Computed values

Co$_{\mathrm{Rh}}$ in NbRhSi in Pnma (1 in every 8 substituted) was studied in HSE06, where its DOS within ~0.4 eV of E$_{F}$ equals 0.245 states/eV per atom.
Al$_{2}$FeMnRh$_{4}$ in P4/mmm was studied in PBEsol, where its lattice parameter along the a axis equals 4.212 Å and its c-axis length equals 5.954 Å.
Within PBEsol, the B2 RuV(110) surface (slab thickness = 8.4 Å) is found to have a DOS within ~0.2 eV of E$_{F}$ of 1.071 states/eV per atom.
Within HSE12s, AlBa$_{4}$GaIr$_{2}$ in Pm is found to have an average volume per atom of 37.3 Å3/atom.
Within r2SCAN, neutral v$_{\mathrm{C}}$ in CN$_{3}$VW$_{3}$ in P3m1 (32-atom cell, chemical potentials of the pure elements) is found to have an E$_{f}$ of 2.09 eV.
Experimentally, MoNiP (P-62m) has a density of 8.26 g/cm³ (ordered Fe2P (C22) type, measured density) and a = 5.858, c = 3.668 Å (Fe2P type, 298 K, powder X-ray diffraction). MoNiP in P$\bar{6}$2m was studied in r2SCAN, where its ρ equals 8.473 g cm⁻³, its mean nearest-neighbor separation equals 2.296 Å, its lattice parameter along the a axis equals 5.808 Å, its c-axis length equals 3.735 Å and its mean bond length at the Mo site for 15-fold coordination equals 2.760 Å.
When MnNi3 (Pm-3m) is measured, the ordered moment is 3.18 μB (powder, for Mn, ordered, W = 0.905, neutron diffraction). L12 MnNi$_{3}$ was studied in MS0, where its DOS within ~0.4 eV of E$_{F}$ equals 0.572 states/eV per atom, its spin polarisation in the vicinity of the Fermi level equals -5.10 % and its maximum spin magnetic moment on a single atom equals 3.612 Bohr magnetons.
Measurements on CuO2Y (phase not stated) find an optical gap of 3.5 eV. 3R-CuO$_{2}$Y was studied in WC, where its computed maximum gap around the Fermi energy equals 2.656 eV and its computed highest occupied to lowest unoccupied eigenvalue gap equals 2.656 eV.
Within MVS, the Pd$_{2}$Se$_{6}$Te(0001) surface in P$\bar{3}$1m (slab thickness = 19.4 Å) is found to have a work function Φ of 5.42 eV.
Within PBEsol, the (100) surface of VW in Cmmm (13.8 Å film) is found to have a DOS within ~0.2 eV of E$_{F}$ of 1.014 states/eV per atom, a spin polarisation in the vicinity of the Fermi level of 20.90 % and a maximum spin magnetic moment on a single atom of 1.275 Bohr magnetons.
Neutral Te on the Ti site (site 1 of 2) in Ti3NTe in Cmcm (relative to the pure elements, supercell of 30 atoms) was studied in SevenNet-0 (machine-learned potential), where its E$_{f}$ equals 2.86 eV.
Neutral V$_{\mathrm{Sb}}$ (next to 1 Al and 3 Ga) in Al$_{2}$AsGa$_{2}$Sb$_{3}$ in P3m1 (32-atom cell, chemical potentials of the pure elements) was studied in HSE06 (remark: doubtful: it includes the strain energy of another functional's geometry), where its E$_{f}$ equals 3.29 eV.
A sheet of In$_{2}$SSe in P6$_{3}$mc (layer count 1) was studied in rVV10, where its hole conductivity effective mass (directional harmonic mean) equals 3.557 m_e.
Within r2SCAN, the Ag$_{5}$Cu(010) surface in Cm (slab thickness = 4.2 Å) is found to have a mean nearest-neighbor separation of 2.698 Å, an extent of the slab's atomic coordinates along the surface normal of 2.869 Å and a minimum nearest-neighbour distance of 2.355 Å.
the LuNaSe$_{2}$(11$\bar{2}$0) surface in R$\bar{3}$m (slab thickness = 10.0 Å) was studied in AM05, where its ionization potential (IP) equals 4.36 eV.
Neutral Ca$_{\mathrm{Fe}}$ in double perovskite Ca$_{2}$FeO$_{6}$Os (40-atom host supercell) was studied in r2SCAN (remark: doubtful: the moment doesn't fit the electron count, so bands are partly filled on this k-mesh), where its cell spin magnetic moment equals 25.78 Bohr magnetons and its maximum spin magnetic moment on a single atom equals 4.034 Bohr magnetons.
Within PBEsol, BaCa$_{2}$Mg$_{2}$Sn$_{2}$ in R$\bar{3}$m is found to have a DOS within ~0.2 eV of E$_{F}$ of 0.256 states/eV per atom, a shear modulus (VRH average) of 24.33 GPa, a Hill-averaged Young's modulus of 58.54 GPa, an elastic modulus C$_{11}$ of 71.61 GPa, an elastic modulus C$_{12}$ of 16.34 GPa and an elastic modulus C$_{13}$ of 17.54 GPa.
B$_{2}$CS in I$\bar{4}$2d was studied in DD-r²SCANH, where its photon energy at which the absorption coefficient reaches 10 μm⁻¹ equals 5.025 eV, its reflectivity at 589 nm equals 21.24 %, its index of refraction n for 589 nm light equals 2.710, its Im(ñ) at 589 nm equals 0.000, its index of refraction n for 193 nm light equals 3.829 and its Im(ñ) at 193 nm equals 0.595.
ScZrIrAg in F-43m was studied in vdW-DF-cx, where its computed energy gap equals 0.00 eV.
Within r2SCAN, Fe$_{\mathrm{W}}$ in PtRhVW in Pmmm (1 in every 8 substituted) (remark: doubtful) is found to have a DOS within ~0.4 eV of E$_{F}$ of 0.614 states/eV per atom, a spin polarisation in the vicinity of the Fermi level of -4.51 %, a cell spin magnetic moment of 0.977 Bohr magnetons and a maximum spin magnetic moment on a single atom of 3.152 Bohr magnetons.
A (100) film of NiPt$_{3}$ (~8 Å thick, outermost Ni replaced by W) was studied in WC, where its work function Φ equals 5.47 eV.
Within r2SCAN, AlBi4GaIn4P2 in C222 is found to have a mean bond length at the Al site for 4-fold coordination of 2.738 Å.
Within PBEsol, MgS$_{3}$Se$_{3}$Zn$_{5}$ in Cm is found to have a formation energy per atom of -0.83 eV/atom.
the IrPZr(10$\bar{1}$0) surface in P$\bar{6}$2m (slab thickness = 16.6 Å) was studied in rev-vdW-DF2, where its DOS within ~0.2 eV of E$_{F}$ equals 0.511 states/eV per atom.